Ti5WGe2Si2 in Cmmm, (100) surface, 5.3 Å film | r2SCAN+SOC | E_vac − EF: 3.9 eV